Calculated properties

Compound  Symmetry  Theory  Calculated energy gap [eV]  experimental value
manganese bismuthide  P6_3/mmc  WC  0.00  band gap = 0 eV (low-temperature phase, NiAs type, metallic, no gap)